{"formula": "amorphous mixed oxide of indium, gallium and zinc in the atomic proportions 1:2:1", "case": "H atom (neighbours Zn at 1.66 Å (which has 3 O), In at 1.87 Å (5 O); nearest O at 2.69 and 2.70 Å) at an O vacancy holding one H (charge +1; as H on metal; the missing O was bonded to 1 In and 2 Zn; nearest metals Zn at 1.9 Å, In at 1.9 Å, Zn at 1.9 Å, Ga at 3.5 Å and Ga at 3.7 Å)", "xc": "HSE06 on r2SCAN geometries", "remark": "such values missed their lab check, which had only other elements; a learned potential made the glass; includes a lasting rearrangement of the glass", "C_Q (e²qQ/h) of ²H [MHz]": 0.077, "asymmetry parameter η of the electric field gradient tensor": 0.09}